Within rSCAN, Ti3Sn (Pm-3m) (on the lattice of Sc3Sn) is found to have a net magnetic moment of 1.22 μB per atom.